DFT results

r²SCAN run on cobalt (Co) (Fm-3m), C_i-H_i defect pair, periodic simulation cell of 108 sites finished: pair separation r(C–H) for the most stable structure identified = 3.56 Å
optB88-vdW on rev-vdW-DF2 geometries run on bare Ir(111), ordered monolayer of the thiol C7H8S (R-SH → RS* + ½ H2, R = benzyl), 5.24 molecules per nm², 2 per cell (remark: this kind of calculation missed its lab check; such changes were mostly too negative; noisy by about 0.05 eV) finished: change in work function after coating (Δφ) = -2.08 eV
transition-state theory with Eckart tunneling on PBE0-D3(BJ)//ωB97X-D3(BJ) run on abstraction reaction Cu(iPr-amd) + Cl -> Cu(CH3CH(CH3)NC(CH2)NCH(CH3)CH3) + HCl (gas phase), iPr-amd: N,N'-diisopropylacetamidinate (remark: not checked against measurements; a lower saddle may exist; the pair may be trapped as a complex) finished: common logarithm of the high-pressure limiting rate coefficient in cm³ molecule⁻¹ s⁻¹ at 100 °C = -9.4, common logarithm of the high-pressure limiting rate coefficient in cm³ molecule⁻¹ s⁻¹ at 200 °C = -9.4, common logarithm of the high-pressure limiting rate coefficient in cm³ molecule⁻¹ s⁻¹ at 300 °C = -9.4, common logarithm of the high-pressure limiting rate coefficient in cm³ molecule⁻¹ s⁻¹ at 400 °C = -9.4
r2SCAN on HSE06 geometries run on low quartz (silica), Cu_i-Sn_Si associate, charge state +2, total spin 1/2, approximate point group C1 finished: integrated spin density summed over all Cu sites = 0.70 electrons, integrated spin density summed over all O sites = 0.30 electrons, integrated spin density summed over all Si sites = 0.00 electrons, integrated spin density summed over all Sn sites = 0.00 electrons
transition-state theory on HSE06-D3(BJ)//r2SCAN+rVV10 run on β-Si3N4(0001) functionalized with 6.0 NH2 and 6.0 NH per square nanometer, reaction N-H* + Si2H6 → N-SiH2(SiH3)* + H2 (first ligand exchange), computational cell spanning 1.50 nm^2 (remark: r2SCAN+rVV10 missed its lab check on barriers) finished: log10 of the rate constant (s⁻¹) for reaction from the adsorbed state at 300 °C = 0.8, log10 of the rate constant (s⁻¹) for reaction from the adsorbed state at 400 °C = 2.4
LAK on r2SCAN geometries run on amorphous Ga-Zn oxide (Ga:Zn = 1:5), Zn atom (neighbours O at 1.94, 1.97, 2.04 and 2.05 Å; nearest metal Ga at 3.18 Å; 5.08 Å from the defect) at an O vacancy holding one H (charge 0; as H on metal; the missing O was bonded to 2 Ga and 1 Zn; nearest metals Ga at 1.9 Å, Ga at 2.1 Å, Zn at 2.5 Å, Zn at 2.8 Å and Zn at 2.8 Å) (remark: not checked against measurements; a learned potential made the glass; it may ionize in a larger cell; the isotropic part lacks core polarization; this form is never the stable one in HSE06) finished: Fermi contact term a_iso for ⁶⁷Zn = 7.0 MHz, principal ⁶⁷Zn hyperfine coupling constant of smallest magnitude = 6.6 MHz, intermediate-magnitude principal value of the ⁶⁷Zn hyperfine tensor = 6.8 MHz, largest-magnitude principal value of the ⁶⁷Zn hyperfine tensor = 7.7 MHz
HISS + transition-state theory with a kT/h prefactor run on a Si dangling bond (backed by one Ge, one O and one Si) near the interface of HfO2/SiO2 on Si0.5Ge0.5(001) strained to Si, 0.7 Å into the Si0.5Ge0.5 from interface 1, the upper (001) face of Si0.5Ge0.5 against SiO2, total charge 0, reaction: Si• + NH3 → Si-NH2 + H (remark: one path at one site in one model; the molecule starts bonded to another atom; the released atom ends up bonded, not free; more than one step, with one saddle converged; not checked against measurements) finished: log10 of the forward rate constant (s⁻¹) from the ZPE-corrected barrier at 125 °C = -22.6, log10 of the forward rate constant (s⁻¹) from the ZPE-corrected barrier at 400 °C = -7.9
ωB97M-V/SMD//B3LYP-D4 run on HO2⁻ cleavage of the Si–N bond in Si(NH2)(OH)2–NHSiH3 (Si3N4 cluster model) in aqueous solution, without O–O bond scission, extra explicit waters: 3, etchant: 1 M, mechanism: associative (remark: this method missed its lab check) finished: relative Gibbs energy of the pre-reactive complex (25 °C, separated reactants as zero) = 0.9 kJ/mol, relative Gibbs energy of TS1 (Si-O formation, 25 °C, separated reactants taken as zero) = 28.5 kJ/mol, ΔG of the first intermediate (adduct) vs. separated reactants at 25 °C = 12.5 kJ/mol, Gibbs free energy of the second transition state (H transfer) relative to the separated reactants at 25 °C = 39.1 kJ/mol, ΔG of the second intermediate vs. separated reactants (adduct, 25 °C) = 27.5 kJ/mol, ΔG‡ for Si-N bond cleavage via TS3 measured from the separated reactants at 25 °C = 28.1 kJ/mol
RPBE run on germanium solute at the Σ3[1-10](112) symmetrical tilt grain boundary in body-centered cubic tungsten, solute concentration at the boundary of 1 atom/0.74 nm² (remark: the same calculation in r2SCAN missed its lab check) finished: minimum segregation energy over all sites, relative to a substitutional site in bulk W (negative if bound) = -0.44 eV
r2SCAN on r2SCAN+rVV10 geometries run on free-standing fluorite (Fm-3m) CeO2(111) slab with 6 cation layers, p(1×2), clean surfaces, 2 substitutional Y at Ce sites with 1 O vacancy per 102 Å² cell, dopants in the surface cation layer (remark: the same calculation in r2SCAN+rVV10 missed its lab check) finished: Y segregation energy relative to the slab centre (negative if favourable) = -0.013 eV per Y
ωB97M-V/SMD//B3LYP-D4 run on transition state 2 of the aqueous-phase Si(GeH3)(OH)2-GeH3 + HF reaction (Si–Ge scission, cluster model of SiGe), 6 further explicit waters, etchant at 1 mol/L, associative path; at this point: Si-Ge breaks finished: Si-Ge Wiberg bond order (bond to the leaving group) = 0.32, IAO net charge q(Si) of the central atom = 1.49 e, IAO partial charge of the leaving germanium atom = -0.30 e
LC-ωPBE-D3(BJ)/SMD//B3LYP-D4 run on aq. reaction forming GaF(NH2)2(NH3) plus Ga(NH2)3(NH3) from HF plus Ga(NH2)2(NH3)(NHGa(NH2)2(NH3)), 1 M in pure H2O, no dissociation, no explicit solvent waters (remark: checked against only a few measurements; the continuum hydrates HF too weakly) finished: reaction free energy at 25 °C = -71.4 kJ/mol
r²SCAN run on GaN (F-43m), in tension along [100], other stresses relaxed finished: transverse strain along [010] at 30% tensile strain = -5.3 %, transverse strain along [010] at 32.5% tensile strain = -5.4 %
PBEsol run on osmium monosilicide (OsSi) (Pm-3m), Os randomly substituted for Si, 6.1 per 100 lattice sites, i.e. 12% of the Si sublattice, ferromagnetic initialization (remark: relaxed without spin) finished: typical spacing from one silicon atom to the closest other silicon atom = 2.89 Å, typical dNN(Si→Os) = 2.46 Å, typical spacing from one osmium atom to the closest other osmium atom = 2.75 Å
r2SCAN ΔSCF on r2SCAN+rVV10 geometries run on pristine (-111) facet of m-ZrO2, C atom (bonded to 3 H and Si; one of 3 alike) of intact adsorbed SiMe3(NMe2), surface concentration Γ = 0.75 nm⁻² (remark: not checked against measurements) finished: EB(C 1s) − EB(C 1s of C bonded to 3 H and one Si in SiMe3(NMe2) gas) = 0.16 eV
r2SCAN+rVV10 run on Si0.5Ge0.5(100)-(2×1), with one F on each dimer atom, etch step (*GeF)(*Si)2SiF + H(g) → (*Si)2SiHF + *GeF• (H• breaking the Si-Ge dimer bond, from the Si side), at a site with one Si that starts bonded to F at 1.60, Si at 2.35, Si at 2.36 and Ge at 2.47 Å, whose 2.47 Å bond breaks, 1.22 nm² cell (remark: one random arrangement of the alloy) finished: change in outward dipole moment per cell from the initial surface to the adsorbed products = 0.27 e Å
r2SCAN on r2SCAN+rVV10 geometries run on hydroxylated α-Al2O3(0001), with 15.3 bridging OH per nm², C atom (bonded to 3 H and O; one of 4 alike) of intact adsorbed Ti(OMe)4, coverage 0.73 per nm² finished: initial-state Bader charge of C (no core hole) = 0.52 e, QTAIM charge of C in the presence of the core hole, including the hole's charge = -0.56 e, adsorbate Bader electron gain in the core-hole state (overstates charge transfer) = 0.09, initial-state ΔBE(C 1s) range across like atoms (max − min) = 0.10 eV
r²SCAN run on TiSi (Pnma), interstitial He, most stable site, He next to 4 Ti and 2 Si finished: He vibrational energy ħω (lowest of three modes, frozen host lattice) = 44 meV, second-lowest of the three local vibrational mode energies of He (host atoms fixed) = 57 meV, energy of the highest of the three local vibrational modes of He in a frozen host lattice = 74 meV
ωB97M(2) with measured sublimation enthalpies run on reaction Ru(hfac)2(CO)2(g) + 6 (CH3)2NNH2(g) → Ru(s) + 6 CH3NCH2(g) + 6 HCN(g) + 6 CO(g) + H2(g) + 12 HF(g), hfac: hexafluoroacetylacetonate (remark: the same calculation in ωB97M-V missed its lab check) finished: change in enthalpy on reaction, ΔH, at 298 K = 5.21 eV
r2SCAN+rVV10 run on Ruddlesden-Popper Sr5Ti4O13 with 1 Zr for Ti in 2 formula units, stress-free, space group C2, the ideal Ruddlesden-Popper cell's axes a ≤ b (remark: not checked against measurements) finished: a = 3.909 Å, lattice constant b = 3.909 Å, lattice constant c = 36.216 Å, volume per f.u. = 276.73 Å^3, mean bridging-anion bond angle between neighbouring octahedra = 173.9 deg
r2SCAN+rVV10 run on shorted MIM capacitor with a wurtzite Al0.67Sc0.33N(0001) dielectric and Mo(110) electrodes, 8 cation planes thick, ordered alloy with zigzag chains of the rarer cation, bcc Mo strained to fit the film, abrupt single-domain model, with 1/3 N removed for each outermost cation at its top interface, polarized toward the top interface (remark: the same calculation in HSE06 missed its lab check) finished: electron SBH at the interface on the tail side of the polarization vector = 1.08 eV, electron Schottky barrier height with polarization pointing toward the interface = 1.02 eV, Schottky barrier for holes ΦBp (P away from the contact) = 2.23 eV, EF − EV at the interface that the polarisation points towards = 2.29 eV
HISS run on bixbyite indium oxide, V_In-N_O associate, 6-coordinate In site, mean In–O bond length 2.19 Å, spin-only moments 0 μB (charge +2) and 1 μB (charge +1) (remark: it has rearranged away from the named sites; one charge is never the lowest (negative U); this method missed its lab check) finished: (+2/+1) double donor level above the valence band = 2.83 eV, (+2/+1) double donor level below the conduction band = 0.72 eV
harmonic transition-state theory on rev-vdW-DF2 run on the reaction H2* → 2 H* on Al/Co-terminated CoAl(110) precovered with 14.3 Al per nm², 0.91 nm² cell (remark: this method missed its lab check on clean surfaces' barriers; an adsorbed state may be short-lived) finished: log10 of the rate constant of the forward reaction in s⁻¹ at 200 °C = 3.8, log10 of the rate constant of the forward reaction in s⁻¹ at 300 °C = 4.8, log10 of the rate constant of the forward reaction in s⁻¹ at 400 °C = 5.6
ωB97X-D3(BJ) run on an intermediate of the gas-phase ligand exchange Sc(Me-amd)Cp2 + AlCl3 → Sc(Me-amd)CpCl + AlCpCl2, singlet, with both the old and the new bonds; Me-amd: N,N'-dimethylacetamidinate finished: Sc-C bond length (bond that breaks during the reaction) = 2.54 Å, Mayer bond order of the reaction's scissile Sc–C bond = 0.49, Al-Cl bond length (bond that breaks during the reaction) = 2.20 Å, Mayer bond order of the reaction's scissile Al–Cl bond = 0.77, Sc-Cl bond distance (bond that forms during the reaction) = 2.57 Å, MBO(Sc–Cl) for the bond formed during the reaction = 0.53